YTiIr2Al (space group I-4m2) | r2SCAN meta-GGA | reflectance dip wavelength 390 nm | dip reflectance 47 %
FeZnAg<sub>2</sub>F<sub>7</sub> weberite | r2SCAN+U | C<sub>44</sub> 28.2 GPa | C<sub>55</sub> 24.5 GPa | C<sub>66</sub> 31.9 GPa
AlZn<sub>3</sub>Au<sub>4</sub> (space group No. 139) | r2SCAN meta-GGA | N(E<sub>F</sub>) 0.21 per eV per atom
In<sub>2</sub>AuLa<sub>2</sub> (space group No. 12) | r2SCAN meta-GGA | lanthanum 5d density of states at the Fermi energy per eV per lanthanum atom 0.87 | lanthanum 4f density of states at the Fermi energy per eV per lanthanum atom 0.10 | gold 5d density of states at the Fermi energy per eV per gold atom 0.087 | indium 5s density of states at the Fermi energy per eV per indium atom 0.023 | indium 5p density of states at the Fermi energy per eV per indium atom 0.65
PtNiSbO<sub>6</sub> (space group No. 102) | r2SCAN+U | mean Bader atomic volume of nickel 8.3 Å3 | mean Bader atomic volume of platinum 11.8 Å3 | mean Bader atomic volume of antimony 9.2 Å3 | mean Bader atomic volume of oxygen 11.5 Å3
RaCeAs2 (space group R-3m) | r2SCAN + SOC | valence-band spin-orbit splitting Δ<sub>SO</sub> 0.14 eV | valence-band spin splitting 0.00 meV | valence-band spin-splitting constant 0.00 eV Å | energy separation of the spin-split conduction bands 0.00 meV | conduction-band spin-splitting coefficient α 0.00 eV Å
Y2CuB2 (space group Cmmm) | r2SCAN meta-GGA | cell volume per atom 16.1 Å^3/atom
ScAlF6 (space group R-3) | r2SCAN meta-GGA | splitting between the lowest and second-lowest conduction bands 0.00 eV | m<sub>h</sub> 6.5 m_e | hole DOS mass m<sub>dh</sub> 15 m_e | N<sub>v</sub> at 300 K 1.4e+21 per cm³ | splitting of the top two valence bands 0.00 eV
Al<sub>2</sub>IrRh (space group No. 123) | r2SCAN meta-GGA | E<sub>form</sub> -1.10 eV/atom
Bi<sub>2</sub>Sn<sub>3</sub>As<sub>6</sub> (space group No. 160) | HSE06 hybrid DFT | calculated energy gap 0.00 eV
SnFe<sub>3</sub>Zr<sub>2</sub> (space group No. 194) | r2SCAN meta-GGA | color coordinate L* 78 | CIELAB a* 2 | CIELAB b* 3 | chroma C* 4
GeAs<sub>4</sub>Se<sub>8</sub> (space group No. 216) | GW (G0W0@r2SCAN) | calculated energy gap 0.94 eV